Calculated properties

Formula  Symmetry  Functional  Atomic volume [A^3/atom]
Sr2Zn3As2O2  I4/mmm  r²SCAN  17.6